| Crystal | Case | Theory | Remark | Result |
|---|---|---|---|---|
| Cl-terminated Ge(001)-(2×1) except at the reaction site | reaction AsH3(g) → AsH2* + H* (dissociative adsorption) at the two atoms of one dimer (bare Ge and bare Ge), 2.56 nm² cell | transition-state theory on HSE06-D3(BJ)//r²SCAN+rVV10 | r2SCAN+rVV10 missed its lab check on barriers | log10 of the rate constant of crossing the barrier in s⁻¹ (from the adsorbed state, 300 °C) 5.1; log10 of the rate constant of crossing the barrier in s⁻¹ (from the adsorbed state, 400 °C) 6.2; log10 of the rate constant of crossing the barrier in s⁻¹ (from the adsorbed state, 500 °C) 7.1 |
| β-ZrF₄ (100) facet | ligand transfer F* + AlCl(CH3)2 → Cl* + AlF(CH3)2, which hands Cl to a top Zr atom (originally bonded to 6 F), 1.54 nm² cell | transition-state theory on rev-vdW-DF2//r²SCAN+rVV10 | r2SCAN+rVV10 missed its lab check on barriers; a higher saddle may lie on the way; a lower path may exist; the products lie above the transition state | log10 of the rate constant of crossing the barrier in s⁻¹ (from the adsorbed state, 150 °C) 9.5; log10 of the rate constant of crossing the barrier in s⁻¹ (from the adsorbed state, 250 °C) 10.1; log10 of the rate constant of crossing the barrier in s⁻¹ (from the adsorbed state, 350 °C) 10.5 |
| amorphous SiO₂ with 4.1 OH/nm² | reaction O-H* + (O)2AlCl* → (O)3Al* + HCl (later ligand exchange; following O-H* + AlCl3 → O-AlCl2* + HCl and then O-H* + O-AlCl2* → (O)2AlCl* + HCl; the grafted Al is bonded to two O and one OH of the surface), 1.45 nm² cell | transition-state theory on RPBE//r²SCAN+rVV10 | r2SCAN+rVV10 missed its lab check on barriers; one patch of a glass that a learned potential made; the products lie above the transition state | log10 of the rate constant of crossing the barrier in s⁻¹ (100 °C) 1.1; log10 of the rate constant of crossing the barrier in s⁻¹ (200 °C) 3.6; log10 of the rate constant of crossing the barrier in s⁻¹ (300 °C) 5.3; log10 of the rate constant of crossing the barrier in s⁻¹ (400 °C) 6.4 |
| adsorbate-free AlN(101̄0) | reaction AlCl3(g) → AlCl2* + Cl* (dissociative adsorption; AlCl2 goes to the N atom and Cl to the Al atom) at two bonded surface atoms (bare Al and bare N), 1.23 nm² cell | transition-state theory on r²SCAN+rVV10 | this method missed its lab check on barriers | log10 of the rate constant of crossing the barrier in s⁻¹ (from the adsorbed state, 1100 °C) 11.6; log10 of the rate constant of crossing the barrier in s⁻¹ (from the adsorbed state, 1350 °C) 11.7; log10 of the rate constant of crossing the barrier in s⁻¹ (from the adsorbed state, 1600 °C) 11.8 |
| clean Si(001)-2×1 | reaction PH3(g) → PH2* + H* (dissociative adsorption) at facing atoms of two dimer rows (bare Si and bare Si), 2.36 nm² cell | transition-state theory on HSE06-D3(BJ)//r²SCAN+rVV10 | r2SCAN+rVV10 missed its lab check on barriers; a state with two lone dangling bonds may have a lower, spin-polarized form | log10 of the rate constant of crossing the barrier in s⁻¹ (from the adsorbed state, 400 °C) 9.6; log10 of the rate constant of crossing the barrier in s⁻¹ (from the adsorbed state, 600 °C) 10.3; log10 of the rate constant of crossing the barrier in s⁻¹ (from the adsorbed state, 800 °C) 10.7; log10 of the rate constant of crossing the barrier in s⁻¹ (from the adsorbed state, 1000 °C) 11.0 |
| otherwise H-covered Si(001)-2×1 | reaction Si2H5* → SiH* + SiH4(g) (elimination from an adsorbed fragment; the group's SiH3 leaves with one of its own H atoms) at the two atoms of one dimer (Ge-Si2H5 and Ge-H), 2.36 nm² cell | transition-state theory on ωB97M-V//r²SCAN+rVV10 with a CCSD(T) cluster correction | not checked against measurements; the products lie above the transition state | log10 of the rate constant of crossing the barrier in s⁻¹ (from the start of the path, 400 °C) -0.8; log10 of the rate constant of crossing the barrier in s⁻¹ (from the start of the path, 600 °C) 2.5; log10 of the rate constant of crossing the barrier in s⁻¹ (from the start of the path, 800 °C) 4.6; log10 of the rate constant of crossing the barrier in s⁻¹ (from the start of the path, 1000 °C) 6.1 |
| GaN(101̄0) surface with one OH on every surface Ga atom and one H on every surface N atom | etch step *Ga + *OH + HF(g) + H2O(g) → *Ga-F + H2O(g) + H2O(g) (HF turning OH into H2O, with H2O as the proton's relay), 0.99 nm² cell | transition-state theory on HSE06-D3(BJ)//r²SCAN+rVV10 | not checked against measurements; the products lie above the transition state | log10 of the rate constant of crossing the barrier in s⁻¹ (from the adsorbed state, 25 °C) 8.0; log10 of the rate constant of crossing the barrier in s⁻¹ (from the adsorbed state, 250 °C) 9.8; log10 of the rate constant of crossing the barrier in s⁻¹ (from the adsorbed state, 600 °C) 10.7 |
| adsorbate-free anatase TiO₂(101) | reaction HfCl4 → HfCl3* + Cl* (dissociative adsorption), 1.16 nm² cell | transition-state theory on HSE06-D3(BJ)//r²SCAN+rVV10 | r2SCAN+rVV10 missed its lab check on barriers; a higher saddle may lie on the way | log10 of the rate constant of crossing the barrier in s⁻¹ (from the adsorbed state, 100 °C) -0.2; log10 of the rate constant of crossing the barrier in s⁻¹ (from the adsorbed state, 200 °C) 2.7; log10 of the rate constant of crossing the barrier in s⁻¹ (from the adsorbed state, 300 °C) 4.6; log10 of the rate constant of crossing the barrier in s⁻¹ (from the adsorbed state, 400 °C) 6.0 |